Calculated properties

PET-OMAD-S (machine-learned potential) run on ZrBe2 (P6/mmm) finished: ΔHf = -0.2 eV atom⁻¹
DFT (PBEsol) run on NbGe2 (P6422) finished: mean density of states in a window of roughly ±0.4 eV centred on EF = 0.357 states/eV per atom
r²SCAN+rVV10+SOC run on Sc2GeSb2Te7 (P-3m1), P substituting for Te (next to 3 Sc), 1 in 21 (remark: doubtful) finished: substitution energy E_sub = 1.2 eV
HSE06 hybrid DFT run on AuRhNb (I4mm) finished: mean density of states in a window of roughly ±0.4 eV centred on EF = 0.434 states/eV per atom
r²SCAN+D3(BJ) run on MoO2 (R3m), O-site Se (SeO) (site 1 of 2), 1-in-24 replacement finished: lattice parameter a = 2.824 Å, lattice constant c = 15.77 Å, average distance from the dopant site to its 3 nearest neighbors = 2.460 Å, relative change in volume per atom = 7.703 %
MACE-MPA-0 (machine-learned potential) run on Pd5Ba (P6/mmm), Ba-site K (KBa), 1-in-6 replacement finished: substitution energy E_sub = 2.3 eV
PET-OMat-S (machine-learned potential) run on Zn7Pd (Fm-3m), Zn-site Al (AlZn) (next to 12 Zn), 1-in-28 replacement finished: substitution energy E_sub = 0.0 eV
HSE06 hybrid DFT run on Ti2ZnSn (P4/mmm), neutral Ti vacancy, 32-atom cell finished: mean density of states in a window of roughly ±0.4 eV centred on EF = 0.535 states/eV per atom
BEEF-vdW run on CuUSb2 (P4/nmm) finished: net magnetic moment μ = 0.6 μB per atom
HSE06 hybrid DFT run on In2Ga3Sb5 (I-4m2), neutral Ga vacancy (site 2 of 2), 30-atom cell finished: calculated largest energy gap near the Fermi level = 0.344 eV, calculated occupied-unoccupied gap = 0.000 eV; vs experiment: undoped Ga0.6In0.4Sb (alloy, F-43m): band gap 0.4 eV (polycrystal, 300 K, electrical and optical)
rev-vdW-DF2 run on RhZr4Ge (I422) finished: mean density of states in a window of roughly ±0.4 eV centred on EF = 1.012 states/eV per atom
r²SCAN+SOC run on TiAs (P213), (001) slab, 5.0 Å thick film (remark: doubtful) finished: WF = 4.5 eV
HSE06 hybrid DFT run on Ge4Se3Te (Pm) finished: calculated largest energy gap near the Fermi level = 1.057 eV, calculated occupied-unoccupied gap = 1.057 eV
r2SCAN meta-GGA run on In4GaAsSb4 (R3m), (11-20) surface, 9.0 Å film finished: calculated lowest direct band-gap energy E_dir = 1.042 eV
DFT (PBEsol) run on InMg2Ba6 (Fmmm), (100) slab, 12.1 Å thick film finished: WF = 2.6 eV
r2SCAN meta-GGA run on scheelite NbLaO4, Nb-site Al (AlNb), 1-in-8 replacement finished: lattice parameter a = 5.390 Å, lattice constant c = 11.66 Å, average distance from the dopant site to its 4 nearest neighbors = 1.785 Å, relative change in volume per atom = -0.296 %
BEEF-vdW run on Sc2SiSe (R-3m), (11-20) slab, 5.7 Å thick film (remark: doubtful: it includes the strain energy of another functional's geometry) finished: surface energy σ = 1.4 J m-2
CHGNet 0.3.0 (machine-learned potential) run on Y3AsSb2 (Fmmm) finished: c44 = 4.92 GPa, polycrystalline Poisson's ratio ν (Hill average) = 0.413, aggregate compressional wave velocity VP = 3.395 km s⁻¹, vt (polycrystal) = 1.309 km s⁻¹, θD from the mean sound velocity = 145.0 K
DFT (PBEsol) run on GaIn3Te4 (Pmmm), neutral vacant Te site (VTe) (site 3 of 3), 32-atom simulation cell finished: mean density of states in a window of roughly ±0.4 eV centred on EF = 0.396 states/eV per atom
vdW-DF-C09 run on Sc4InC2S (P-6m2), neutral N interstitial, 32-atom cell finished: mean density of states in a window of roughly ±0.4 eV centred on EF = 0.333 states/eV per atom
r²SCAN+rVV10 run on Y8GeP3Te4 (R-3m) finished: mean density of states in a window of roughly ±0.4 eV centred on EF = 0.308 states/eV per atom
rVV10 run on 4Hc-TaSe2, Ta-site Ag (AgTa) (site 1 of 2), 1-in-12 replacement finished: mean density of states in a window of roughly ±0.4 eV centred on EF = 0.691 states/eV per atom
DFT (PBEsol) run on Zn4WHf (F-43m), neutral vacant Zn site (VZn), 24-atom simulation cell finished: mean density of states in a window of roughly ±0.4 eV centred on EF = 0.707 states/eV per atom
optB88-vdW run on LaCaS2 (P4/mmm), (110) slab, 11.5 Å thick film finished: mean density of states in a window of roughly ±0.2 eV centred on EF = 0.324 states/eV per atom
HLE16 run on Ti2CuO5 (C2/c), neutral Ti interstitial (Ti_i), 32-atom simulation cell finished: net spin magnetisation per cell = 0.001 μB, highest spin moment of any atom = 0.001 μB
DFT-LDA run on Ni8MoV (P4/m) finished: mean density of states in a window of roughly ±0.4 eV centred on EF = 1.211 states/eV per atom
r2SCAN meta-GGA run on In3AlSc8Se4 (R-3m) finished: mass density = 4.901 g/cm^3, mean NN distance = 2.770 Å, lattice parameter a = 7.364 Å, lattice constant c = 22.66 Å, average distance between In and its 6 nearest neighbours = 3.001 Å, average distance between Al and its 6 nearest neighbours = 2.969 Å
DFT-LDA run on CuSn4 (P4/nbm), (101) surface, 8.6 Å film finished: WF = 4.1 eV
PET-OMat-S (machine-learned potential) run on HfSiC2 (Pmc21) finished: softest optical mode frequency at q = 0 (negative if unstable) = 85.19 cm-1
PET-OMat-S (machine-learned potential) run on Ta5HfC5 (C2/m), neutral vacant Ta site (VTa) (site 1 of 3), vs. pure elements, 33 atoms/cell finished: E_form = 3.4 eV
rVV10 run on Sb4S2SeTe3 (Cm) finished: hole effective mass mh* harmonically averaged over directions = 0.210 m0
r²SCAN+D3(BJ) run on ZnCu2RuY4 (R-3m), (11-20) slab, 9.7 Å thick film finished: WF = 3.2 eV